DFT results

Q: What does r2SCAN+U+rVV10 give for SrNi4O8 (R-3m)?
A: The atomic volume is 12.6 Å3/atom.